Q: What does r²SCAN+U give for CoSO$_4$ [No. 152]?
A: The elastic modulus c$_{11}$ is 39.4 GPa, the elastic modulus c$_{12}$ is 17.6 GPa, the elastic modulus c$_{13}$ is 20.2 GPa, the elastic modulus c$_{33}$ is 75.8 GPa, the elastic modulus c$_{44}$ is 16.7 GPa and the elastic modulus c$_{14}$ is -0.6 GPa.

Task: estimate the r2SCAN result for KGaSi [No. 187].
Answer: shear modulus G 27.5 GPa, Young's modulus 66.1 GPa, lateral contraction ratio ν 0.20, calculated density 2.80 g/cm³, modulus of hydrostatic compression 32.4 GPa and universal anisotropic index 2.3

Q: What does r²SCAN+rVV10 give for C21H40N8O11 [P1]?
A: The calculated lowest direct bandgap is 4.78 eV.

Q: What does r²SCAN+rVV10 give for Tl$_3$TmY$_2$Te$_6$ [No. 12]?
A: The CBM effective mass is 0.60 m₀.